DFT results

Compound  Symmetry  System  Theory  Result
beta-trisilicon tetranitride  -  neutral H in an interstitial position (H_i), 28-atom host supercell  GGA-PBEsol  maximum atomic displacement in the host lattice 0.249 Å
Cu2Co  I4/mmm  -  SevenNet-l3i5 (machine-learned potential)  second-order elastic constant C44 88.49 GPa; Voigt-Reuss-Hill Poisson ratio ν_VRH 0.372; longitudinal sound velocity v_l (polycrystalline) 5.390 km s⁻¹; transverse wave speed c_T in a polycrystalline solid 2.432 km s⁻¹; Debye characteristic temperature from elastic data 360.6 K